First-principles data

We ran DFT-PBEsol on Sc₄Al₃N₇ [Immm] (+1.2% biaxial strain in the (001) plane) and found that its harmonic mean of the directional hole effective masses is 0.461 mₑ, its E_strained − E_unstrained is 4.467 meV atom⁻¹ and its mean in-plane normal stress in the tension-positive convention is 6.042 GPa. We ran DFT-PBEsol on Hf₂SiGeO₈ [I-4] (remark: doubtful) and found that its harmonic mean of the directional hole effective masses is 1.422 mₑ. We ran r2SCAN+rVV10 on Rb₂LiLuCl₆ [R-3m] (on the lattice of Cs2LiLuCl6) and found that its harmonic mean of the directional hole effective masses is 1.850 mₑ. We ran GLLB-SC on YAlO₃ [Imma] (+2% biaxial strain in the (001) plane, other dimensions held) (remark: doubtful) and found that its harmonic mean of the directional hole effective masses is 1.325 mₑ.